ZnAgBa4 (P4/mmm), Cd_Zn defect, 1 in 4 by r2SCAN+SOC (remark: doubtful: it includes the strain energy of another functional's geometry) => substitutional energy -0.3 eV
CaMnF6 (R-3), Sn substituting for Ca, 1 in 4 by mBEEF (remark: doubtful: it includes the strain energy of another functional's geometry) => substitutional energy 4.5 eV
hexagonal CrSi2, Pd_Si defect, 1 in 18 by HSE06 (remark: doubtful: it includes the strain energy of another functional's geometry) => substitutional energy 2.0 eV
Zn2Mg7Ca3 (R-3m), Ag_Zn defect, 1 in 8 by LDA (remark: doubtful: it includes the strain energy of another functional's geometry) => substitutional energy -0.4 eV
MoTi4C5 (R-3m), W_Ti defect (site 1 of 2), 1 in 16 by OFR2 (remark: doubtful: it includes the strain energy of another functional's geometry) => substitutional energy 1.5 eV
CuAg5 (Amm2), Pt_Cu defect, 1 in 6 by LDA (remark: doubtful: it includes the strain energy of another functional's geometry) => substitutional energy -0.4 eV
Al3InB2As6 (P1), Ga_B defect (site 1 of 2), 1 in 8 by PBEsol => substitutional energy -2.2 eV
Cu2Ti4O (Fd-3m), Ta_Cu defect, 1 in 8 by MACE-MPA-0 (machine-learned potential) => substitutional energy 1.2 eV